First-principles data

We ran LAK on r²SCAN geometries on a Zn atom (bonded to 4 O at 1.88 to 2.17 Å) in amorphous indium gallium zinc oxide with an atomic ratio of In:Ga:Zn = 1:2:1 (non-defective cell, melt-quench realization 7) (remark: such values missed their lab check; a learned potential made the glass) and found that its C_Q(⁶⁷Zn) is -37.1 MHz. We ran HSE06 on r²SCAN geometries on a Zn atom (bonded to 4 O; 3.44 Å from the defect) at an O vacancy (charge +2; the missing O was bonded to 2 In and 1 Zn; nearest metals In at 2.1 Å, Zn at 2.2 Å, In at 2.3 Å, Zn at 2.6 Å and Zn at 3.2 Å) in amorphous In-Zn-O with In:Zn = 1:2 (remark: such values missed their lab check; a learned potential made the glass) and found that its C_Q(⁶⁷Zn) is 23.8 MHz. When a Zn atom (bonded to 5 O; 3.25 Å from the defect) at interstitial H (charge -1; as H on metal; nearest metals Zn at 1.7 Å, Zn at 1.8 Å, Zn at 2.9 Å, Zn at 3.0 Å and Ga at 3.1 Å) in amorphous Ga-Zn oxide (Ga:Zn = 1:5) is calculated with LAK on r²SCAN geometries (remark: such values missed their lab check; a learned potential made the glass; usually not the lowest form at this charge), the C_Q(⁶⁷Zn) is 20.7 MHz. When a Zn atom (bonded to 4 O; 2.66 Å from the defect) at interstitial H (charge -1; as a hydroxyl; nearest metals Ga at 2.3 Å, Zn at 2.4 Å, Zn at 2.6 Å, Zn at 2.7 Å and Zn at 2.9 Å) in amorphous Ga-Zn-O with Ga:Zn = 1:1 is calculated with LAK on r²SCAN geometries (remark: such values missed their lab check; a learned potential made the glass; metals trap two of the electrons), the C_Q(⁶⁷Zn) is 31.6 MHz. When a Zn atom (bonded to 4 O; 2.34 Å from the defect) at interstitial H (charge -1; as a hydroxyl; nearest metals Zn at 2.3 Å, Zn at 2.4 Å, In at 3.0 Å, Ga at 3.0 Å and In at 3.0 Å) in a-InGaZnO4 obtained at a quenching rate of 270 K ps⁻¹ is calculated with r²SCAN (remark: such values missed their lab check; a learned potential made the glass; metals trap two of the electrons, and in HSE06 such forms are almost never as stable as charge +1), the C_Q(⁶⁷Zn) is 21.6 MHz and the EFG tensor asymmetry is 0.40. We ran r²SCAN on a Zn atom (bonded to 4 O; 2.96 Å from the defect) at interstitial H (charge -1; as H on metal; nearest metals Ga at 1.6 Å, In at 1.9 Å, Zn at 2.7 Å, Zn at 3.0 Å and Ga at 3.2 Å) in amorphous indium gallium zinc oxide with an atomic ratio of In:Ga:Zn = 2:1:3 (remark: such values missed their lab check; a learned potential made the glass; usually not the lowest form at this charge; the sign means little, as η is near 1) and found that its C_Q(⁶⁷Zn) is 10.3 MHz and its EFG tensor asymmetry is 0.93. We ran r²SCAN on a Zn atom (neighbours O at 1.88, 1.90, 1.92 and 2.21 Å; nearest metal Zn at 2.94 Å; 2.33 Å from the defect) at interstitial H (charge +1; as a hydroxyl; nearest metals Zn at 2.3 Å, Ga at 2.5 Å, Ga at 2.6 Å, Zn at 2.7 Å and Ga at 3.1 Å) in amorphous indium gallium zinc oxide with an atomic ratio of In:Ga:Zn = 1:3:6 (remark: such values missed their lab check; a learned potential made the glass) and found that its C_Q(⁶⁷Zn) is 37.7 MHz and its EFG tensor asymmetry is 0.25. When a Zn atom (neighbours O at 1.90, 1.92, 1.95 and 2.33 Å; nearest metal Zn at 2.81 Å; 2.64 Å from the defect) at an O vacancy (charge +2; the missing O was bonded to 2 In and 2 Zn; nearest metals In at 2.4 Å, In at 2.5 Å, Zn at 2.6 Å, Zn at 2.6 Å and Zn at 3.4 Å) in amorphous In-Zn-O with In:Zn = 1:5 is calculated with LAK on r²SCAN geometries (remark: such values missed their lab check; a learned potential made the glass), the C_Q(⁶⁷Zn) is 39.0 MHz and the EFG tensor asymmetry is 0.52. We ran r²SCAN on a Zn atom (bonded to 4 O; 2.40 Å from the defect) at interstitial H (charge +1; as a hydroxyl; nearest metals Zn at 2.3 Å, Zn at 2.4 Å, Zn at 2.5 Å, Zn at 2.8 Å and In at 3.3 Å) in amorphous In-Zn-O with In:Zn = 1:3 (remark: such values missed their lab check; a learned potential made the glass; includes a lasting rearrangement of the glass) and found that its C_Q(⁶⁷Zn) is -20.6 MHz and its EFG tensor asymmetry is 0.47. When a Zn atom (bonded to 4 O at 1.89 to 2.08 Å) in amorphous In-Zn-O with In:Zn = 1:1 (non-defective cell, melt-quench realization 5) is calculated with r²SCAN with semicore states (remark: such values missed their lab check; a learned potential made the glass), the C_Q(⁶⁷Zn) is -28.3 MHz. When a Zn atom (bonded to 4 O; to 5 O without the defect; 2.43 Å from the defect) at interstitial H (charge +1; as a hydroxyl; nearest metals Zn at 2.4 Å, Ga at 2.5 Å, Zn at 2.5 Å, In at 2.9 Å and In at 3.1 Å) in amorphous indium gallium zinc oxide with an atomic ratio of In:Ga:Zn = 3:2:1 is calculated with r²SCAN (remark: such values missed their lab check; a learned potential made the glass), the C_Q(⁶⁷Zn) is 33.6 MHz and the EFG tensor asymmetry is 0.55. We ran r²SCAN on a Zn atom (bonded to 4 O; 3.55 Å from the defect) at an O vacancy holding one H (charge +1; as H on metal; the missing O was bonded to 2 In and 2 Zn; nearest metals Zn at 2.2 Å, Zn at 2.3 Å, In at 2.3 Å, In at 2.6 Å and In at 3.0 Å) in amorphous In-Zn oxide (In:Zn = 2:1) (remark: such values missed their lab check; a learned potential made the glass) and found that its C_Q(⁶⁷Zn) is 8.0 MHz and its EFG tensor asymmetry is 0.63.